{"compound": "Mg_5 cluster adsorbed on Mo(110)", "system": "most stable structure located, not reacted with the substrate", "method": "r²SCAN+rVV10", "remark": "this method missed its lab check; a larger cell may hold a lower, longer shape", "dissociation energy for loss of one atom as an isolated adatom [eV]": 0.21}
{"compound": "hydroxylated m-ZrO2(-111) slab with 4.5 bridge-bonded OH per nm² of surface", "system": "O atom (bonded to C, and to Zr of the surface) of intact adsorbed EtCOOH, adsorbate coverage of 0.75 per nm²", "method": "HSE06 ΔSCF on r²SCAN+rVV10 geometries", "remark": "its lab check passed, but had no case like this; at best metastable, as a reacted form is lower; a bond of the surface opens", "O 1s core-level binding energy (CLBE, from the surface's pre-adsorption vacuum level, aligned to one measured peak) [eV]": 536.75, "oxygen 1s core-electron binding energy shift (ΔCEBE) from the same level in the substrate [eV]": 2.11}